First-principles data

The (100) surface plane of AuTlI$_{6}$ (space group C2/m) (14.4 Å film) was studied in LDA, where its surface energy per unit area equals 0.24 J/m^2.
The W$_\text{Hf}$ defect in ordered Hf$_{0.25}$Zr$_{0.25}$Ti$_{0.5}$N (space group R$\bar{3}$m) (1 in 4) was studied in r2SCAN, where its density of states within about 0.4 eV of the Fermi energy equals 0.380 states/eV per atom.